Computed values

According to RPBE//r2SCAN+rVV10, the reaction H(g) → H(surface) on Co(0001) surface carrying 6.3 adsorbed hydrogen atoms per nm², with no termination before adsorption (A = 0.63 nm² per surface cell) (remark: r2SCAN+rVV10 missed its lab check) has a ΔE_r averaged over coverage from 0 to this value of -2.68 eV.
According to TASK on r2SCAN geometries, BAs (F-43m) with Cd on 6.25% of the B sites (2.3×10²¹ cm⁻³) (periodic array of neutral dopants, at the undoped r2SCAN lattice, no spin-orbit coupling) (remark: the same calculation in HSE06 missed its lab check) has an optical effective mass of the undoped host at the same hole concentration in the rigid-band approximation of 0.342 mₑ and a bare plasma energy for the same number of holes in the rigid bands of the undoped host of 3.03 eV.